Computed values

vdW-DF gives a phosphorus-for-selenium substitution (site 1 of 3) in trigonal HgCd₅Se₃Te₃ in P3m1 (on 1 of 9 sublattice sites) a theoretical energy gap between occupied and unoccupied states of 0.000 eV.

r2SCAN meta-GGA predicts that neutral antisite arsenic on the antimony sublattice (site 5 of 5) in monoclinic Al₆AsSb₅ in Cm (48-atom supercell) has a theoretical width of the largest electronic gap close to E_F of 1.206 eV and a theoretical energy gap between occupied and unoccupied states of 1.206 eV.